Simulation summary

When AlZn4Au3Sr2 (space group C222) is calculated with DFT (LDA), the density of states within about 0.4 eV of the Fermi level is 0.441 states/eV per atom. When Bi_Sn in 2H-SnS2 (space group P-3m1) (1/9 substitution) is calculated with r2SCAN+rVV10 (remark: doubtful: it includes the strain energy of another functional's geometry), the substitution energy is 1.57 eV. We ran PET-MAD-S 1.6 (machine-learned potential) on SrGe2I5Br (space group Cm) (remark: doubtful: it includes the strain energy of another functional's geometry) and found that its formation energy is -1.03 eV per atom. When V_Cr⁰ (site 1 of 3) in Cr5TlS8 (space group C2/m) (28-atom supercell) is calculated with DFT-r2SCAN (remark: not the ground state), the net spin moment of the cell is 24 μB and the largest spin moment on one atom is 2.878 μB. We ran DFT-HSE06 on a freestanding sheet of SnPO3F (space group P2_1/c) (2-layer stack) and found that its ionization energy is 7.14 eV. We ran EV93 on a sheet of La2SeSTe4 and found that its work function is 4.39 eV. We ran r2SCAN+D3(BJ) on Ce_W in 2H-WSe2 (space group P6_3/mmc) (1/8 substitution) (remark: doubtful: the moment doesn't fit the electron count, so bands are partly filled on this k-mesh) and found that its net spin moment of the cell is 1.858 μB and its largest spin moment on one atom is 0.313 μB. We ran DFT-HSE06 on Ni substituting for Ir in D019 WIr3 (space group P63/mmc) (1 in 18) and found that its density of states within about 0.4 eV of the Fermi level is 0.440 states/eV per atom. When Cu substituting for Mg in BaMg2FeH8 (space group P-3m1) (1 in 6) is calculated with DFT-HSE06, the calculated widest gap near the Fermi level is 1.664 eV, the calculated gap between filled and empty levels is 1.231 eV, the net spin moment of the cell is 1 μB and the largest spin moment on one atom is 0.424 μB. We ran DFT-PBEsol on NiAl2B2 (space group P4/mbm) and found that its volume is 9.6 Å³ per atom. We ran DFT-PBEsol on C_N⁰ (site 3 of 3) in Nb4Ta4CN3 (space group P3m1) (48-atom simulation cell, with respect to the elemental phases) and found that its formation energy is 0.82 eV. We ran DFT-r2SCAN on the (110) face of AuMoZr2 (space group P4/mmm) (9.6 Å slab) and found that its work function is 4.15 eV. We ran DFT-HSE06 on a (100)-oriented slab of Ni4Co4Mn (thickness ≈ 11 Å, indices referred to the ordered cell, Pt substituted for the outermost Ni) and found that its calculated band gap is 0.00 eV. We ran DFT-r2SCAN on FeOsIn6 (space group Pmn21) and found that its formation energy is 0.03 eV per atom. When V_P⁰ in AlGa4N4P (space group Imm2) (50-atom simulation cell, with respect to the elemental phases) is calculated with DFT-HSE06 (remark: doubtful: it includes the strain energy of another functional's geometry), the formation energy is -0.19 eV. When PtSn2Se6 (space group R-3) is calculated with r2SCAN+rVV10 (remark: doubtful: two programs disagree under rev-vdW-DF2), the calculated smallest direct gap is 1.446 eV.